GGA-PBEsol run on CdMg3F8 (Cmmm), uniaxial strain ε = +1.5% along [100] (remark: doubtful) finished: hole mass (harmonic mean over directions) = 1.568 m_e
PBE+D3(BJ) run on Zn2SSe (P3m1), +1% equibiaxial strain in (0001) finished: hole mass (harmonic mean over directions) = 0.345 m_e, energy relative to the unstrained cell = 1.512 meV/atom, mean in-plane stress, positive in tension = 1.108 GPa